1. N<sub>2</sub>ScY in R-3m, #166, H interstitial defect: the study of a defect (r²SCAN, against HSE06's band edges) defect's formation energy in mid-gap, under the growth that favours it 0.54 eV